reaction Cu(acac)2(g) + Al(CH3)3(g) + 5/2 H2(g) → CuAl(s) + 2 CH3C(O)CHCCH2(g) + 3 CH4(g) + 2 H2O(g), acac: acetylacetonate / RPBE//rev-vdW-DF2 (remark: this method missed its lab check, putting depositions too far uphill) / electronic energy of reaction -0.42 eV / reaction free energy at 200 °C with each gas at 1 bar -2.13 eV / reaction free energy at 300 °C with each gas at 1 bar -2.53 eV / reaction free energy at 400 °C with each gas at 1 bar -2.91 eV
the reaction PtF6(g) + 3 SiH4(g) → Pt(s) + 3 SiF2(g) + 6 H2(g) / rev-vdW-DF2 (remark: this method missed its lab check, putting depositions too far uphill) / electronic energy of reaction -11.86 eV / reaction free energy at 200 °C with each gas at 1 bar -15.33 eV / reaction free energy at 300 °C with each gas at 1 bar -15.99 eV / reaction free energy at 400 °C with each gas at 1 bar -16.65 eV
W(s) formation from W(CH3)6(g) and 3 HCHO(g) with 3 CO(g) and 6 CH4(g) as by-products / rev-vdW-DF2 (remark: this method missed its lab check, putting depositions too far uphill) / electronic energy of reaction -5.99 eV / reaction free energy at 200 °C with each gas at 1 bar -9.14 eV / reaction free energy at 300 °C with each gas at 1 bar -9.77 eV / reaction free energy at 400 °C with each gas at 1 bar -10.38 eV
the reaction 7 HfSi(s) + SiH3N(CH3)2(g) → 4 HfSi2(s) + 2 HfC(s) + HfN(s) + 9/2 H2(g) / RPBE//rev-vdW-DF2 (remark: not checked against measurements) / electronic energy of reaction -0.63 eV / reaction free energy at 200 °C with each gas at 1 bar -3.18 eV / reaction free energy at 300 °C with each gas at 1 bar -3.54 eV / reaction free energy at 400 °C with each gas at 1 bar -3.92 eV